Simulation summary

- Si(111) covered by 1 ML H (one per top Si atom), etch step Cl2(g) → Cl (on a further Si) + Cl (on a further Si), with the surface's Si-Si and Si-Si and Si-H parted (the first reaction of Cl2 near the Si-Si back bond of (*Si)2SiCl2; once the site has reacted with 1 HCl), surface unit cell of 1.15 nm²: transition-state theory on HSE06-D3(BJ)//r2SCAN+rVV10 (remark: r2SCAN+rVV10 missed its lab check on barriers; another bond may react more easily; its electronic state is in doubt) log10 of the reaction rate per free site (s⁻¹) from the gas at 1 Torr and 25 °C -8.4, log10 of the reaction rate per free site (s⁻¹) from the gas at 1 Torr and 250 °C -3.4, log10 of the reaction rate per free site (s⁻¹) from the gas at 1 Torr and 600 °C -0.5, log10 of the surface reaction rate constant in s⁻¹ at 25 °C, from the adsorbed state -2.6, log10 of the surface reaction rate constant in s⁻¹ at 250 °C, from the adsorbed state 4.0, log10 of the surface reaction rate constant in s⁻¹ at 600 °C, from the adsorbed state 7.6